formula	case	method	remark	0 K thermochemical threshold energy [eV]
gas-phase electron-impact dissociative ionization HfOI + e⁻ → I⁺ + HfO + 2e⁻	-	r²SCAN-D4//ωB97X-D3(BJ)	not checked against measurements; includes a large, rough spin-orbit shift	13.67
the gas-phase dissociative ionization e⁻ + HCS → CH + S⁺ + 2 e⁻	-	ωB97M-V//ωB97X-D3(BJ)	not checked against measurements	16.42
gas-phase electron-impact dissociative ionization GaH2(NH3) + e⁻ → H⁺ + GaH(NH3) + 2e⁻	-	CCSD(T)//ωB97X-D3(BJ)	not checked against measurements	15.58
the gas-phase dissociative ionization e⁻ + NiCp(allyl) → NiCp⁺ + allyl + 2 e⁻	-	r²SCAN-D4//ωB97X-D3(BJ)	not checked against measurements; the double hybrid and the other functionals disagree	10.11
gas-phase dissociative ionization e⁻ + HfCp(OMe)3 → HfCp(OMe)2⁺ + OCH3 + 2 e⁻	-	ωB97M-V//ωB97X-D3(BJ)	not checked against measurements	10.44
gas-phase dissociative ionization e⁻ + ZnMe(tBu) → ZnMe⁺ + tBu + 2 e⁻	-	r²SCAN-D4//ωB97X-D3(BJ)	not checked against measurements	9.73
gas-phase dissociative electron attachment e⁻ + ZrCpF → ZrF⁻ + Cp	-	ωB97M-V//ωB97X-D3(BJ)	not checked against measurements	3.77
the gas-phase dissociative ionization e⁻ + LuCl → Lu⁺ + Cl + 2 e⁻	-	B2GP-PLYP-D3(BJ)//ωB97X-D3(BJ)	not checked against measurements	10.87
gas-phase dissociative electron attachment e⁻ + SeCl(OEt) → Se(OEt)⁻ + Cl	-	CCSD(T)//ωB97X-D3(BJ)	not checked against measurements	0.76
gas-phase dissociative electron attachment e⁻ + GaMe2(dmp) → GaMe2 + dmp⁻	dmp: 3-dimethylaminopropyl	PBE0-D3(BJ)//ωB97X-D3(BJ)	not checked against measurements	3.79
gas-phase dissociative ionization e⁻ + Ir(EtCp)(CO)2 → Ir(CO)2⁺ + EtCp + 2 e⁻	-	PBE0-D3(BJ)//ωB97X-D3(BJ)	not checked against measurements; a ground state's spin is unsure	12.60
gas-phase dissociative ionization e⁻ + AsH(vinyl) → AsH + C2H3⁺ + 2 e⁻	-	ωB97M-V//ωB97X-D3(BJ)	not checked against measurements	11.47
the gas-phase dissociative ionization e⁻ + SeH(NCO) → Se(NCO)⁺ + H + 2 e⁻	-	B2GP-PLYP-D3(BJ)//ωB97X-D3(BJ)	not checked against measurements	11.90
the gas-phase dissociative ionization e⁻ + Ta(SH) → Ta⁺ + SH + 2 e⁻	-	r²SCAN-D4//ωB97X-D3(BJ)	not checked against measurements; a ground state's spin is unsure; an atom's spin-orbit lowering may be too small	10.87
electron-induced heterolytic cleavage SOI2 → SI2⁺ + O⁻ in the gas phase	-	CCSD(T)//ωB97X-D3(BJ)	not checked against measurements	11.09
the gas-phase dissociative ionization e⁻ + InH2(OiPr) → InH2⁺ + OiPr + 2 e⁻	-	r²SCAN-D4//ωB97X-D3(BJ)	not checked against measurements	10.00
electron-induced heterolytic cleavage TaH2Cl3 → TaHCl3⁺ + H⁻ in the gas phase	-	PBE0-D3(BJ)//ωB97X-D3(BJ)	not checked against measurements	9.26
gas-phase dissociative electron attachment e⁻ + Ir(MeCp)(chd) → Ir(MeCp)⁻ + chd	chd: 1,3-cyclohexadiene	ωB97M-V//ωB97X-D3(BJ)	not checked against measurements	3.75
DEA reaction of an isolated Ni(O2CH) molecule yielding Ni⁻ and neutral O2CH	-	ωB97M-V//ωB97X-D3(BJ)	not checked against measurements	3.15
the gas-phase ion-pair formation e⁻ + Se(NMe2)(OH) → Se(OH)⁻ + NMe2⁺ + e⁻	-	ωB97M-V//ωB97X-D3(BJ)	not checked against measurements; a ground state's spin is unsure; the ion is taken intact, though it has a lower isomer	9.32
gas-phase ion-pair formation e⁻ + BH(NMe2) → B(NMe2)⁺ + H⁻ + e⁻	-	r²SCAN-D4//ωB97X-D3(BJ)	not checked against measurements	10.61
dissociative electron ionisation of an isolated SiH(OH)2 molecule into Si(OH)2⁺, atomic hydrogen and 2 outgoing electrons	-	ωB97M-V//ωB97X-D3(BJ)	not checked against measurements	10.67
gas-phase dissociative electron attachment e⁻ + Sn(CH2tBu)Cl3 → Sn(CH2tBu)Cl2⁻ + Cl	-	B2GP-PLYP-D3(BJ)//ωB97X-D3(BJ)	not checked against measurements	0.62
gas-phase ion-pair formation e⁻ + Ru(acac)2(CO) → Ru(acac)2⁻ + CO⁺ + e⁻	acac: acetylacetonato	B2GP-PLYP-D3(BJ)//ωB97X-D3(BJ)	not checked against measurements	14.69
dissociative electron ionisation of an isolated SO2Cl2 molecule into SO2Cl⁺, atomic chlorine and 2 outgoing electrons	-	B2GP-PLYP-D3(BJ)//ωB97X-D3(BJ)	not checked against measurements	12.34
ZrFCl2⁻ formation by electron attachment to gas-phase ZrF2Cl2 with loss of a neutral fluorine atom	-	CCSD(T)//ωB97X-D3(BJ)	not checked against measurements; a ground state's spin is unsure	5.23
EI fragmentation P(CF3)2 + e⁻ → [CF3]⁺ + P(CF3) + 2e⁻ (gas phase)	-	ωB97M-V//ωB97X-D3(BJ)	not checked against measurements	11.79
gas-phase electron-impact dissociative ionization HfH3 + e⁻ → H⁺ + HfH2 + 2e⁻	-	r²SCAN-D4//ωB97X-D3(BJ)	not checked against measurements	16.80
gas-phase ion-pair formation e⁻ + In(NMe2) → In⁺ + NMe2⁻ + e⁻	-	B2GP-PLYP-D3(BJ)//ωB97X-D3(BJ)	not checked against measurements	7.83
gas-phase electron-impact dissociative ionization MnO2F + e⁻ → O⁺ + MnOF + 2e⁻	-	B2GP-PLYP-D3(BJ)//ωB97X-D3(BJ)	not checked against measurements; a ground state's spin is unsure; spin-contaminated	17.63
OsF2⁻ formation by electron attachment to gas-phase OsF3 with loss of a neutral fluorine atom	-	r²SCAN-D4//ωB97X-D3(BJ)	not checked against measurements	1.77
the gas-phase ion-pair formation e⁻ + WBr5 → WBr4⁺ + Br⁻ + e⁻	-	CCSD(T)//ωB97X-D3(BJ)	not checked against measurements	6.55